Q: What does DFT (r2SCAN) give for Sr₃CaCd₄O₈ (strontium calcium cadmium oxide) (Pm)?
A: The Cd-site bond length averaged over the 4 nearest neighbours is 2.260 Å.

Q: What does DFT (r2SCAN) give for Cd3SbI3 (Pm)?
A: The Cd-site bond length averaged over the 4 nearest neighbours is 2.877 Å.

Task: estimate the DFT (r2SCAN) result for Mg₂Cd₄SeTe₅ (Cm).
Answer: Cd-site bond length averaged over the 4 nearest neighbours 2.810 Å

Task: estimate the DFT (r2SCAN) result for Sr₂Cd₂As₃ (strontium cadmium arsenide) (C2/m).
Answer: Cd-site bond length averaged over the 4 nearest neighbours 2.758 Å